{"compound": "HfO2", "space_group": "Pca21", "system": "La on Hf's site next to Y on Hf's site, charge -1, spin 1/2, about C1 symmetry, nucleus: Hf with 7 O at 2.04 to 2.23 Å, 3.02 Å from the atom with the most spin", "method": "HSE06", "remark": "this charge is never the stable one; the electron may be partly the host's own; the isotropic part lacks core polarization", "isotropic hyperfine coupling constant of ¹⁷⁷Hf [MHz]": -6.51, "dipolar ¹⁷⁷Hf hyperfine coupling constant T (A∥ = a_iso + 2T) [MHz]": -0.28}